DFT results

gas-phase dissociative electron attachment e⁻ + Ta(NtBu)(OH) → Ta(OH)⁻ + NtBu
functional: PBE0-D3(BJ)//ωB97X-D3(BJ)
remark: not checked against measurements
0 K thermochemical limit for the reaction: 5.49 eV

electron-attachment-induced cleavage of vapor-phase TaO2Cl into neutral TaOCl and the atomic oxygen anion
functional: CCSD(T)//ωB97X-D3(BJ)
remark: not checked against measurements; a ground state's spin is unsure; lacks the spin-orbit correction
0 K thermochemical limit for the reaction: 5.61 eV

gas-phase dissociative ionization e⁻ + SbMe → Sb⁺ + CH3 + 2 e⁻
functional: r2SCAN-D4//ωB97X-D3(BJ)
remark: not checked against measurements; an atom's spin-orbit lowering may be too small
0 K thermochemical limit for the reaction: 10.86 eV

the gas-phase dissociative ionization e⁻ + TiCl3(NSi2H6) → TiCl2(NSi2H6) + Cl⁺ + 2 e⁻
functional: PBE0-D3(BJ)//ωB97X-D3(BJ)
remark: not checked against measurements
0 K thermochemical limit for the reaction: 16.99 eV

gas-phase ion-pair formation e⁻ + GaH2(SiMe3) → GaH2⁻ + SiMe3⁺ + e⁻
functional: PBE0-D3(BJ)//ωB97X-D3(BJ)
remark: not checked against measurements
0 K thermochemical limit for the reaction: 7.97 eV

gas-phase ion-pair formation e⁻ + RhCp(CO)(N2) → RhCp(CO)⁻ + N2⁺ + e⁻
functional: PBE0-D3(BJ)//ωB97X-D3(BJ)
remark: not checked against measurements
0 K thermochemical limit for the reaction: 15.38 eV

gas-phase dissociative electron attachment e⁻ + AlMeI → AlI⁻ + CH3
functional: B2GP-PLYP-D3(BJ)//ωB97X-D3(BJ)
remark: not checked against measurements
0 K thermochemical limit for the reaction: 1.07 eV

electron-impact ion-pair formation from gas-phase InH(OH)2 yielding InH(OH)⁺ and OH⁻
functional: r2SCAN-D4//ωB97X-D3(BJ)
remark: not checked against measurements
0 K thermochemical limit for the reaction: 9.19 eV

gas-phase dissociative ionization e⁻ + Re(O)Me → ReO + CH3⁺ + 2 e⁻
functional: CCSD(T)//ωB97X-D3(BJ)
remark: not checked against measurements; some of this molecule's thresholds have a large triples correction; a ground state's spin is unsure; lacks the spin-orbit correction
0 K thermochemical limit for the reaction: 12.87 eV

gas-phase dissociative electron attachment e⁻ + SiF(OMe) → Si(OMe)⁻ + F
functional: CCSD(T)//ωB97X-D3(BJ)
remark: not checked against measurements
0 K thermochemical limit for the reaction: 6.06 eV

electron-induced loss of a singly charged fluorine cation from gas-phase WH2F2 leaving neutral WH2F and 2 free electrons
functional: B2GP-PLYP-D3(BJ)//ωB97X-D3(BJ)
remark: not checked against measurements; a ground state's spin is unsure
0 K thermochemical limit for the reaction: 23.20 eV

the gas-phase dissociative ionization e⁻ + CHI3 → CI3⁺ + H + 2 e⁻
functional: CCSD(T)//ωB97X-D3(BJ)
0 K thermochemical limit for the reaction: 11.31 eV

ion-pair production in the gas phase (e + CClBr → CCl⁺ + Br⁻ + e)
functional: PBE0-D3(BJ)//ωB97X-D3(BJ)
remark: not checked against measurements
0 K thermochemical limit for the reaction: 8.49 eV

gas-phase dissociative electron attachment e⁻ + GaMe2(OCH2CF3) → GaMe2 + OCH2CF3⁻
functional: PBE0-D3(BJ)//ωB97X-D3(BJ)
remark: not checked against measurements
0 K thermochemical limit for the reaction: 1.77 eV

gas-phase dissociative ionization e⁻ + InMe2(tBu) → InMe(tBu)⁺ + CH3 + 2 e⁻
functional: PBE0-D3(BJ)//ωB97X-D3(BJ)
remark: not checked against measurements
0 K thermochemical limit for the reaction: 8.16 eV

gas-phase ion-pair formation e⁻ + SiF3(NHMe) → SiF2(NHMe)⁺ + F⁻ + e⁻
functional: r2SCAN-D4//ωB97X-D3(BJ)
remark: not checked against measurements
0 K thermochemical limit for the reaction: 10.94 eV

Br-atom loss on electron ionization of gaseous InFBr2 (products: InFBr⁺ + Br + 2 e⁻)
functional: PBE0-D3(BJ)//ωB97X-D3(BJ)
remark: not checked against measurements
0 K thermochemical limit for the reaction: 11.44 eV

Cl-atom loss on electron ionization of gaseous InCl2I (products: InClI⁺ + Cl + 2 e⁻)
functional: r2SCAN-D4//ωB97X-D3(BJ)
remark: not checked against measurements
0 K thermochemical limit for the reaction: 11.40 eV

GaF(g) + e⁻ → Ga⁻(g) + F(g)
functional: r2SCAN-D4//ωB97X-D3(BJ)
remark: not checked against measurements; an atom's spin-orbit lowering may be too small
0 K thermochemical limit for the reaction: 5.57 eV

ZrCl3⁺ + SiH3O + 2e⁻ channel in electron ionization of gas-phase ZrCl3(OSiH3)
functional: ωB97M-V//ωB97X-D3(BJ)
remark: not checked against measurements
0 K thermochemical limit for the reaction: 13.54 eV

the gas-phase dissociative ionization e⁻ + SiCl2(PMe3) → SiCl(PMe3) + Cl⁺ + 2 e⁻
functional: CCSD(T)//ωB97X-D3(BJ)
remark: not checked against measurements
0 K thermochemical limit for the reaction: 17.09 eV

the gas-phase ion-pair formation e⁻ + AlBr3(OMe2) → AlBr3⁻ + Me2O⁺ + e⁻
functional: CCSD(T)//ωB97X-D3(BJ)
remark: not checked against measurements
0 K thermochemical limit for the reaction: 9.78 eV

the gas-phase ion-pair formation e⁻ + AlH3(C2H4) → AlH3⁻ + C2H4⁺ + e⁻
functional: r2SCAN-D4//ωB97X-D3(BJ)
remark: not checked against measurements
0 K thermochemical limit for the reaction: 10.11 eV

H-loss channel forming GeFCl2⁻ in DEA to gaseous GeHFCl2
functional: CCSD(T)//ωB97X-D3(BJ)
remark: not checked against measurements
0 K thermochemical limit for the reaction: -0.34 eV